Calculated properties

[r2SCAN] Re₆Co₆Be (space group R3̄m, No. 166): mismatch between the occupied parts of the Co d band and the palladium d band = 0.50 eV